Calculated properties

hybrid DFT (HSE06) predicts that Eu2AlTaO6 in #148 has a bandgap calculated with the HSE06 hybrid functional of 1.97 eV.